Computed values

NbSeCl [R3m]; vdW-DF-cx; net magnetic moment μ: 0.00 μB per atom
orthorhombic molybdenum chloride (Mo2Cl7) [No. 35]; r²SCAN+U+rVV10; net magnetic moment μ: 0.00 μB per atom